compound	space group	case	method	remark	effective mass of electrons [m0]
InAl$_{5}$N$_{6}$	P3m1	under biaxial strain of -1% in the (0001) plane	PBEsol	-	0.38
C5H12N2S	P21/c	at 1 GPa	r2SCAN+D4	doubtful	3.28
CdZn$_{5}$Se$_{4}$Te$_{2}$	P31m	under biaxial strain of -0.8% in the (0001) plane	r2SCAN	-	0.12
C$_{6}$H$_{3}$F$_{3}$	C2/c	P = 4.5 GPa	HSE06+D3(BJ)	-	2.67
HgCd2SSe2	Cm	-	r2SCAN	-	0.06
TiSn$_{3}$S$_{7}$Se	R3m	+2% uniaxial deformation along [0001]	WC	-	0.63
Ba$_{2}$TlNbO$_{6}$	Fm$\bar{3}$m	-	PBEsol	-	0.33
K3BiAs6Se12	P-3	+2% uniaxial strain along [1-100]	r2SCAN	-	0.36